r2SCAN gives FeNiPd6 [P4/mmm, No. 123] a saturation magnetization of 0.65 T and a spin polarization at the Fermi level of -56 %.